{"formula": "the reaction acac* → CH3C(O)CHC(CH2)O* + H* on Ru(10-11)", "case": "acac: acetylacetonate", "xc": "rev-vdW-DF2", "d(C–H) at the transition state for the bond being cleaved [Å]": 1.50, "imaginary frequency of the transition state (magnitude, rigid slab) [cm⁻¹]": 857, "net Bader charge of the adsorbate at the transition state [e]": -1.11, "zero-point energy correction to the forward activation energy [eV]": -0.10}